DFT results

Σ = 5 (310) symmetric tilt boundary about [001] in fcc copper decorated with substitutional tungsten, 0 K tensile test normal to the grain boundary with no lateral cell relaxation, one W atom for every 0.20 nm² of boundary, 40-site bicrystal model measuring 3.6 Å in its narrowest direction with a boundary every 12 Å, original gauge length for strain taken as the clean bicrystal's length by r²SCAN -> distance between the Cu-Cu neighbours that the load stretches most (at 0% strain) 2.57 Å, radius of the largest void, to the nearest nucleus (at 0% strain) 2.0 Å